DFT results

GGA-PBEsol predicts that Co at the (11-22)[1-100] symmetric tilt grain boundary in hcp Ru (substituting for Ru, 1.06 solute atoms per nm²) (remark: the functionals differ on the solute's moment) has a magnetic moment at the Co solute site of 0.00 μB.
HSE06 on r²SCAN geometries gives an In atom (with a share of the trapped electrons; neighbours O at 2.16, 2.23, 2.32 and 2.35 Å; nearest metal Ga at 2.79 Å; 4.42 Å from the defect) at interstitial H (charge -1; as a hydroxyl; nearest metals Zn at 2.5 Å, Zn at 2.5 Å, Zn at 2.5 Å, Ga at 3.2 Å and Ga at 3.2 Å) in amorphous In-Ga-Zn oxide (In:Ga:Zn = 1:2:1) (remark: such values missed their lab check, which had only other elements; a learned potential made the glass; metals trap two of the electrons, and in HSE06 such forms are almost never as stable as charge +1; includes a lasting rearrangement of the glass) a ¹¹⁵In quadrupolar coupling constant C_Q of -284 MHz and an asymmetry parameter η of the electric field gradient tensor of 0.79.
r²SCAN+rVV10 gives initially bare amorphous Al2O3, after adsorbing 7.2 HF per nm² (1.11 nm² cell) (remark: a rebuilt layer, which a real surface needn't reach; from a provisional projection; one patch of a glass that a learned potential made) a ⟨ICOHP⟩ of intact O–Al back bonds, before modification, surface O sites taking up 1 added H of -6.54 eV and a ⟨ICOHP⟩ of intact O–Al backbonds, after modification, surface O with 1 added H of -5.35 eV.
transition-state theory on optB88-vdW//r²SCAN+rVV10 predicts that the reaction N-H* + Mo(MeCp)(CO)2(NO) → N-Mo(CO)2(NO)* + MeCpH (Mo(MeCp)(CO)2(NO) = dicarbonyl(methylcyclopentadienyl)(nitrosyl)molybdenum) on AlN(0001), with NH2 on three in four of the top Al atoms and NH3 on the rest (1.00 nm² cell, gas at 10 Pa) (remark: r2SCAN+rVV10 missed its lab check on sticking probabilities; a higher saddle may lie on the way; the polar slab has an unscreened field; with estimated vibrations) has a log10 of the site-normalised net rate (s⁻¹) at 150 °C, parallel reactions not considered of -25.9, a log10 of the site-normalised net rate (s⁻¹) at 250 °C, parallel reactions not considered of -21.1, a log10 of the site-normalised net rate (s⁻¹) at 350 °C, parallel reactions not considered of -17.9 and a log10 of the site-normalised net rate (s⁻¹) at 450 °C, parallel reactions not considered of -15.5.
GGA-PBEsol gives chromium-doped ZrO2 in the polar Pca2_1 phase, Cr on 18.8% of cation sites with compensating V_O on 4.69% of O sites (stress-free, one quasi-random Zr26Cr6O61 cell, single domain, axis 1 the long one and 3 along the polarization as counted from fluorite) (remark: not checked against measurements) a piezo coefficient d33 of -6.1 pm/V, a piezo coefficient d31 of 0.9 pm/V, a piezo coefficient d32 of -2.1 pm/V, a piezo coefficient d15 of -5.8 pm/V, a piezo coefficient d24 of 6.6 pm/V and a substrate-clamped piezoelectric response d33,f along c of -6.19 pm/V.
transition-state theory on r²SCAN+rVV10 predicts that the reaction OH* + BuSH → SBu* + H2O (BuSH = butanethiol) on amorphous SiO2 with 4.1 OH/nm² (1.45 nm² cell, gas at 10 Pa) (remark: this method missed its lab check on sticking probabilities; one patch of a glass that a learned potential made; the slab has a lower form) has an activation energy of the reaction from the adsorbed state, from the local Arrhenius slope at 250 °C of 1.53 eV, a log10 of the prefactor of the reaction from the adsorbed state in s⁻¹ at 250 °C of 11.9, a log10 of the forward rate constant from the adsorbed state (s⁻¹) at 250 °C of -2.8, a log10 of the reverse rate constant in s⁻¹ at 250 °C of 8.7 and a log10 of the reaction probability per surface collision at 250 °C of -12.4.
GGA-PBEsol gives a kink in the [010]-directed step bounding the (100) terrace of cubic titanium nitride (space group No. 225) (unreconstructed, from the vicinal (21 -1 5) surface with kinks 10.5 Å apart and terraces 8.8 Å wide, the sort of kink that has 0.5 more N atoms than the crystal and its terraces would have, mean over the N atoms with 5 neighbours within 2.53 Å) a z − z_bulk (z along the outward normal of the vicinal surface) of 0.03 Å and an average bond length change relative to bulk of -0.4 %.
RPBE//rev-vdW-DF2 predicts that the reaction Ni(acac)2* → Ni(CH3C(O)CC(CH3)O)(acac)* + H* on Al/Ni-terminated NiAl(110) precovered with 1.8 acac per nm² (1.64 nm² cell, acac: acetylacetonate) (remark: it binds differently on the clean surface) has a transition-state destabilisation relative to the clean surface, both energies referenced to the gas (positive = less stable) of 0.42 eV.